monoclinic SbSe2 (space group C2/m, #12)
functional: r2SCAN+D4
volume: 27.7 Å³/atom

chalcopyrite LiGaTe2
functional: r²SCAN
elongation of the equilibrium shape: 1.09
flatness of the equilibrium shape: 1
share of the equilibrium shape on its main form of face: 47.2 %
mean surface energy of the equilibrium shape: 0.35 J/m²
sphericity of the equilibrium shape: 0.93